Simulation summary

HSE06 ΔSCF on r2SCAN+rVV10 geometries run on surface-hydroxylated m-HfO₂(1̄11) (2.3 OH_t and 2.3 OH_br per nm²), O atom (bonded to H and C; accepting an H bond from O) of intact adsorbed hexafluoroacetylacetone (enol), at a coverage of 0.76/nm² (remark: its lab check passed, but had no case like this; at best metastable, as a reacted form is lower; a bond of the surface opens) finished: O 1s binding energy (referenced to the vacuum level of the adsorbate-free surface, calibrated to one measured line) = 538.79 eV, O 1s chemical shift referenced to the substrate's own O 1s line = 3.59 eV
r2SCAN ΔSCF on r2SCAN+rVV10 geometries run on amorphous Al2O3 with 7.2 OH per nm², surface O atom (bonded to 3 Al, and to Al of the adsorbate; 1.6 Å below the adsorbate-free surface's top heavy atom) beside reacted AlMe3 (split into C2H6Al (on O) and CH3 (on Al)), coverage 0.90 per nm² (remark: its lab check passed, but had no case like this; one small patch, and a learned potential made the glass; the surface is metastable, as it has a lower form; other products may be lower) finished: O 1s binding energy (referenced to the vacuum level of the adsorbate-free surface, calibrated to one measured line) = 536.22 eV, O 1s chemical shift referenced to the substrate's own O 1s line = 0.19 eV, O 1s CLS in the initial-state approximation, relative to the substrate peak = 0.35 eV, O 1s XPS shift due to final-state effects, measured from the substrate's own peak = -0.16 eV
r2SCAN ΔSCF on r2SCAN+rVV10 geometries run on α-quartz SiO2(10-10) with 7.6 vicinal silanols per nm², surface O atom (bonded to 2 Si; 2.6 Å below the surface's top heavy atom; one of 10 alike) (remark: its lab check passed, but had no case like this) finished: O 1s XPS binding energy on the vacuum scale with single-line experimental calibration = 538.11 eV, O 1s chemical shift referenced to the substrate's own O 1s line = -0.01 eV, O 1s CLS in the initial-state approximation, relative to the substrate peak = -0.06 eV, O 1s XPS shift due to final-state effects, measured from the substrate's own peak = 0.05 eV
PBEsol ΔSCF on r2SCAN+rVV10 geometries run on 2×1-reconstructed Si(100) slab with both atoms of every dimer singly H-terminated, O atom (in C11H21O2; bonded to C, and to Si of the surface; accepting an H bond from O) of reacted 2,2,6,6-tetramethyl-3,5-heptanedione (enol) (turned into C11H21O2 (with H from the slab, on Si)), at a coverage of 0.42/nm² (remark: its lab check passed, but had no case like this; other products may be lower) finished: O 1s binding energy (referenced to the vacuum level of the adsorbate-free surface, calibrated to one measured line) = 536.44 eV
r2SCAN ΔSCF on r2SCAN+rVV10 geometries run on bare a-InGaZnO₄ surface, surface O atom (bonded to 2 Ga, and to Zr of the adsorbate; 0.2 Å below the adsorbate-free surface's top heavy atom) beside intact adsorbed ZrCp(NMe2)3, at a coverage of 0.86/nm² (remark: its lab check passed, but had no case like this; one small patch, and a learned potential made the glass; at best metastable, as a reacted form is lower) finished: O 1s binding energy (referenced to the vacuum level of the adsorbate-free surface, calibrated to one measured line) = 535.87 eV, O 1s chemical shift referenced to the substrate's own O 1s line = -0.17 eV, O 1s CLS in the initial-state approximation, relative to the substrate peak = -0.17 eV, O 1s XPS shift due to final-state effects, measured from the substrate's own peak = 0.00 eV
r2SCAN ΔSCF on r2SCAN+rVV10 geometries run on clean Mo(110), O atom (bonded to C; one of 3 alike) of intact adsorbed W(CO)6, at a coverage of 0.89/nm² (remark: its lab check passed, but had no case like this; partly dissociated, with a bond stretched by over 18%; a charge-transfer final state, so the main line may lie higher) finished: O 1s core-electron binding energy (CEBE) from EF on a scale anchored to one measured line = 532.63 eV
LAK ΔSCF on r2SCAN geometries run on Mo(110)/amorphous Al₂O₃/Mo(110) with an excess of 6.2 O atoms nm⁻², O atom (bonded to 3 Al at 1.74 to 1.92 Å; 3.1 Å from the defect's centre; 3.5 Å into the amorphous Al2O3 from the electrode's outer plane) at interstitial N (1.3 Å outside the electrode's outer plane) in a stack (remark: atoms' shifts narrowly missed their lab check; one small model of the interface; the stack has a lower, rebuilt form; includes a wider rearrangement of the stack; the oxide's binding energies are probably too high) finished: BE(O 1s) from the Fermi level after calibration against a single measured line = 531.57 eV